Calculations on Zr6PdMg11O24 (Cm) with DFT (r2SCAN) yield a density of 4.00 g/cm³ and a cohesive energy of 6.03 eV/atom.

With DFT (r2SCAN), we obtain for the (111) surface of L12 NbRu3 (Pm-3m) a surface energy of 2.4 J/m².

With r²SCAN+rVV10, we obtain for the (010) surface of Mg5N2Te2 (Pbam) an ionization potential of 4.6 eV.

With HSE06+D3, we obtain for TlGaO4H2 (P21/m) a net magnetic moment of 0.0 μB per atom.